Computed values

Formula, Space group, System, Theory, Remark, Result
amorphous-phase InGaZnO4, -, "O atom (bonded to 2 Ga and 2 Zn; 3.17 Å from the defect) at an O vacancy holding one H (charge -1; as H on metal; the missing O was bonded to 1 In and 3 Ga; nearest metals Ga at 2.0 Å, Ga at 2.2 Å, Ga at 2.5 Å, In at 2.5 Å and In at 2.9 Å)", DFT-r2SCAN, "not checked against measurements; a learned potential made the glass; metals trap two of the electrons, and in HSE06 such forms are almost never as stable as charge +1; without the cell's charged background, about 0.2 eV higher per unit of positive charge; with the core hole its sign may differ", "O 1s binding energy shift without final-state effects, relative to the O average in the defect-free film 0.35 eV; initial-state O 1s core-level shift (CLS) from the same atom's binding energy in the pristine structure 0.10 eV"
HfO2, P4_2/nmc, C_i defect, r²SCAN with HSE06 band edges, a lower state may be missing, "E_ZPL (hole capture, initial charge 0) 3.69 eV; structural relaxation energy after a defect of charge 0 captures a hole 1.35 eV; ⟨ħω⟩ (h⁺ capture, initial q = 0) 69 meV; classical hole capture barrier (q = 0) 1.00 eV; emission linewidth at 300 K for hole capture by the 0 charge state 0.77 eV"
amorphous SiO2 film surface with an areal OH density of 4.1/nm², -, "reaction O-H* + Hf(OiPr)4 → O-Hf(OiPr)3* + iPrOH (Hf(OiPr)4 = tetraisopropoxohafnium) at a full inhibitor layer of acetic acid (bound by AcOH + OH* → C2H3O2* + H2O; 3.4 per nm²), less one molecule per cell,, 1.45 nm² cell", rev-vdW-DF2//r²SCAN+rVV10, not checked against measurements; one patch of a glass that a learned potential made; the slab has a lower form, adsorbed-product state energy with respect to the isolated reactants -1.56 eV
MoCl4(a) → MoCl3(a) + Cl(a) on the Mo(110) surface with a preadsorbed oxygen density of 6.2 atoms/nm², -, 1.12 nm² cell, RPBE//rev-vdW-DF2, "the layer rearranges into a higher form than its reference, and a lower one may exist; it may split as it lands", reaction barrier measured from the adsorbed reactant 0.48 eV
beta-Si3N4, -, "Re_Si defect, net spin 1 μB at charge 0 and 0 μB at charge -1", DFT-HSE06, -, "generalized coordinate change ΔQ, charge states 0/-1 1.66 amu^½ Å; maximum atomic displacement between charge states 0 and -1 0.10 Å"
potassium–yttrium neutral-atom pair in isolation, -, "lowest electronic state found, relative to the separate atoms", scalar-relativistic LDA, not checked against measurements, pair potential V(r) at r = 1.2 Å 62.95 eV; pair potential V(r) at r = 1.3 Å 43.67 eV; pair potential V(r) at r = 1.4 Å 30.52 eV; pair potential V(r) at r = 1.5 Å 21.37 eV; pair potential V(r) at r = 1.6 Å 14.90 eV; pair potential V(r) at r = 1.8 Å 7.114 eV
uncharged aqueous species [Hf(SO4)2(H2O)4], -, "dodecahedral, singlet, ligand bound by 4 sulfuryl O; ligand, in any protonation state: sulfate", B3LYP-D4/C-PCM with 12 explicit outer waters, -, mean bond length from Hf to the ligand's sulfuryl O 2.242 Å; mean bond length ⟨Hf–Ow⟩ 2.195 Å; number of solute–H···OH₂ hydrogen bonds to the outer waters 6; nHB accepted from outer-shell waters 7
AlCl3(a) → AlCl2(a) + Cl(a) on the Ir(111) facet, -, -, r²SCAN+rVV10//rev-vdW-DF2, this method puts whole depositions too far uphill, "surface reaction energy ΔE, each adsorbate in its own cell -0.09 eV"
amorphous indium gallium zinc oxide with an atomic ratio of In:Ga:Zn = 1:3:6, -, "Ga atom (with a share of the trapped electrons; neighbours O at 1.82, 1.85 and 2.00 Å; nearest metal Ga at 2.53 Å; 1.67 Å from the defect) at an O vacancy (charge 0; the missing O was bonded to 1 In, 2 Ga and 1 Zn; nearest metals Ga at 1.6 Å, Ga at 1.7 Å, Zn at 1.8 Å, In at 2.8 Å and Ga at 3.2 Å)", DFT-r2SCAN, not checked against measurements; a learned potential made the glass; with the core hole its sign may differ, "Ga 1s binding energy shift without final-state effects, relative to the Ga average in the defect-free film 0.35 eV; initial-state Ga 1s core-level shift (CLS) from the same atom's binding energy in the pristine structure 0.23 eV"
Si–N bond cleavage in Si(OH)3-NHCH3 (a cluster model of SiCN) by HF together with H3O⁺ in aqueous solution, -, "3 further explicit waters, etchant at 1 mol/L, its parts already together, associative path", ωB97M-V/C-PCM//B3LYP-D4, this method missed its lab check; ωB97M-V's Si-N barriers are far below those from measured etch rates, "overall free-energy barrier ΔG‡ (25 °C, largest climb from the reactants or any earlier minimum) 30.4 kJ mol⁻¹; base-10 logarithm of the per-bond Eyring rate in s⁻¹ at 25 °C and a pre-associated etchant concentration of 1 mol L⁻¹ 7.5"
"hydroxylated ZrO2(-111) in the monoclinic phase, with 4.5 bridging OH/nm²", -, "reaction O-H* + MoO2Cl2 → O-MoO2Cl* + HCl at a full inhibitor layer of bis(dimethylamino)dimethylsilane (bound by SiMe2(NMe2)2 + H* → SiC4H12N* + C2H7N; 2.3 per nm²), less one molecule per cell,, 1.33 nm² cell", HSE06-D3(BJ)//r²SCAN+rVV10, "not checked against measurements; from a constrained structure, not a true saddle; the true top may be higher", "transition-state energy relative to the separated reactants -2.48 eV; activation energy Ea referenced to the adsorbed state 0.52 eV; ΔETS, inhibited minus uninhibited surface, each at its best site -0.15 eV"
Si, -, "(Cl_i + As_Si) complex, charge 0, Cs symmetry", PBEsol at r²SCAN's lattice, -, defect bond length d_Cl-Si from a single-k-point calculation in the 64-site supercell 2.093 Å
CH3C(CH)CHC(CH)CH3 on Ru(10-15), -, -, rev-vdW-DF2, this method missed its lab check, "formation energy (reference species: CH4(g), H2(g)) 4.44 eV"
"uncovered (100) face of Si0.5Ge0.5, reconstructed into asymmetric dimers with primitive (2×2) periodicity", -, "C atom (bonded to H, N and C; one of 2 alike) of intact adsorbed pyridine, coverage 0.82 per nm²", r²SCAN+rVV10, one random arrangement of the alloy, C–H bond length 1.08 Å; C–N bond length 1.35 Å; length of the C–C bond 1.38 Å; height above the topmost non-hydrogen atom of the adsorbate-free surface 1.3 Å
reaction TiI4* + Si* → TiI3* + SiI* on Si-terminated C54-TiSi2(111) precovered with 8.8 Si per nm², -, 1.36 nm² cell, rev-vdW-DF2, this method missed its lab check on clean surfaces' barriers, "ETS − EIS, with the reactants adsorbed separately as the initial state 0.34 eV; transition-state energy relative to that on the clean surface, both referenced to the gas phase 1.13 eV"
the gas-phase reaction SnMe3(iBu) → SnHMe3 + Me2C=CH2, -, -, ωB97M-V//PBE0-D3(BJ), not checked against measurements, "single-step enthalpy barrier at 298 K 295.5 kJ mol⁻¹; one-step free-energy barrier, ΔG‡, at T = 298 K and p = 1 bar 299 kJ mol⁻¹; one-step free-energy barrier, ΔG‡, at T = 500 K and p = 1 bar 300 kJ mol⁻¹; one-step free-energy barrier, ΔG‡, at T = 700 K and p = 1 bar 301 kJ mol⁻¹"
Cu(acac)2(ad) + O(ad) → Cu(CH3C(O)CHC(CH2)O)(acac)(ad) + OH(ad) on the (111) face of copper, -, acac: acetylacetonate, rev-vdW-DF2, "the barrier may be too low, as DFT didn't follow the whole path", "TS C···H distance (bond cleavage) 1.43 Å; forming H-O bond distance at the TS 1.19 Å; imaginary frequency of the transition state (magnitude, rigid slab) 1083 cm^-1; net adsorbate charge at the transition state from Bader analysis -1.65 e; ZPE correction to the forward barrier -0.13 eV"
the (010) surface of non-polar orthorhombic (Pbcn) Hf0.5Zr0.5O2, -, "with water at a chemical potential of -1.5 eV from a free molecule's energy at 0 K, lowest termination found", r²SCAN+rVV10, not checked against measurements, surface energy 1.63 J/m²; water coverage 0 H2O per nm²
C in place of one Ni atom 0.3 Å below the Ni/Si-terminated NiSi(111) surface, -, "axes b < a < c, C relaxes off the site", RPBE on rescaled rev-vdW-DF2 geometries, the same calculation in rev-vdW-DF2 missed its lab check on pure metals, "E_sub (C vs. CH4(g) − 2 H2(g), Ni vs. FM solid Ni) 3.54 eV; solute segregation energy (zero at the corresponding site 4.0 Å deep, negative where this site is more stable) -0.83 eV"
the reaction SiHI3* → SiHI2* + I* on Si-terminated ZrSi2(021) (axes c < a < b), -, -, r²SCAN+rVV10//rev-vdW-DF2, "the same calculation in rev-vdW-DF2 missed its lab check; no saddle, as the path falls straight to the products", "E_max(proposed path) − E(adsorbed reactant) 0.10 eV; apparent activation energy along the proposed path, relative to the reactant in the gas phase -0.61 eV"
gas-phase ion-pair formation e⁻ + MgMeCl → MgCl⁺ + CH3⁻ + e⁻, -, -, B2GP-PLYP-D3(BJ)//ωB97X-D3(BJ), not checked against measurements, minimum energy thermochemically required for the reaction at 0 K 10.44 eV
gas-phase dissociation Fe(CO)3(NCMe) → Fe(CO)3 + MeCN, -, NCMe: acetonitrile, PBE0-D3(BJ)//ωB97X-D3(BJ), not checked against measurements, bond dissociation energy at 0 K 1.24 eV
amorphous indium gallium zinc oxide with an atomic ratio of In:Ga:Zn = 4:2:3, -, "In atom (with a share of the trapped electrons; neighbours O at 2.09, 2.16 and 2.33 Å; nearest metal Zn at 2.63 Å; 4.2 Å from the defect) at interstitial H (charge -1; as a hydroxyl; nearest metals Ga at 2.2 Å, Zn at 2.2 Å, Ga at 2.5 Å, Zn at 2.6 Å and In at 3.1 Å)", HSE06 on r²SCAN geometries, "such values missed their lab check, which had only other elements; a learned potential made the glass; metals trap two of the electrons, and in HSE06 such forms are almost never as stable as charge +1; includes a lasting rearrangement of the glass", ¹¹⁵In C_Q -441 MHz; EFG tensor asymmetry 0.46
O-vacancy defect in a-In-Ga-Zn-O of metal composition In:Ga:Zn = 3:2:1 (atomic), -, "mean over 4 sites with 2 In + 1 Ga + 1 Zn around the O site, Fermi level at the conduction band minimum, against ½O2", DFT-HSE06, a learned potential made the glass; not checked against measurements, E^f (q = +2) 2.93 eV